Computed values

Within r2SCAN+D3(BJ), Ba8Bi2AsP in Amm2 (remark: doubtful: it includes the strain energy of another functional's geometry) is found to have an energy of mixing from Ba4BiAs and Ba4BiP in the Cmcm structure of 0.045 meV/atom.